Task: estimate the r2SCAN+rVV10 with HSE06 band edges result for Immm Rb2PtS2(001) on R-3c Al2O3(11-23).
Answer: valence band step from Al2O3 to Rb2PtS2 1.98 eV and conduction band step from Al2O3 to Rb2PtS2 -3.81 eV